Calculated properties

With DFT (r2SCAN), we obtain for BaCu₅Si₂ [Immm, #71] a DOS(E_F) of 0.29 per eV per atom.
Calculations on TiPd₅Ag₂ [I4/mmm, #139] with DFT (r2SCAN) yield a DOS(E_F) of 0.39 per eV per atom.
Calculations on Cu₃MgFe₂O₈ [R3̄m, #166] with r2SCAN+U yield a DOS(E_F) of 0.24 per eV per atom.
Calculations on Ba₃Ga₅ [P6₃/mmc, #194] with DFT (r2SCAN) yield a DOS(E_F) of 0.37 per eV per atom.
With DFT (r2SCAN), we obtain for orthorhombic MnFeP a DOS(E_F) of 0.19 per eV per atom.
With DFT (r2SCAN), we obtain for VWRu₂ [P4/mmm, #123] a DOS(E_F) of 0.58 per eV per atom.
Calculations on LaNi₄Zn₂ [I4/mmm, #139] with DFT (r2SCAN) yield a DOS(E_F) of 0.62 per eV per atom.
Calculations on Ba₂Pd₂Cu [C2/c, #15] with DFT (r2SCAN) yield a DOS(E_F) of 0.38 per eV per atom.
Calculations on Mn₂RuRh [P4/mmm, #123] with DFT (r2SCAN) yield a DOS(E_F) of 0.59 per eV per atom.
Calculations on Sc3Zr2Si3 [P63/mcm] with DFT (r2SCAN) yield a DOS(E_F) of 0.84 per eV per atom.
Calculations on K2Fe4Cm2O11 [Cmmm] with r2SCAN+U yield a DOS(E_F) of 0.15 per eV per atom.
With DFT (r2SCAN), we obtain for MgRuZn₄ [Immm, #71] a DOS(E_F) of 0.33 per eV per atom.
Calculations on Sc₃HfRh₄ [R3̄m, #166] with DFT (r2SCAN) yield a DOS(E_F) of 0.59 per eV per atom.
Calculations on Sc₅Pt₉Si₇ [P6̄, #174] with DFT (r2SCAN) yield a DOS(E_F) of 0.16 per eV per atom.
Calculations on Ag₂Te [P42₁2, #90] with r2SCAN+rVV10 yield a DOS(E_F) of 0.015 per eV per atom.
With DFT (r2SCAN), we obtain for Ag₄Au₅Al [P4/mmm, #123] a DOS(E_F) of 0.24 per eV per atom.